BaSrSc4O8 (space group P-31m) by SCAN+rVV10 → formation energy per atom -3.5 eV/atom
Hf4AgIn3 (space group I4/mmm) by BEEF-vdW → formation energy per atom -0.1 eV/atom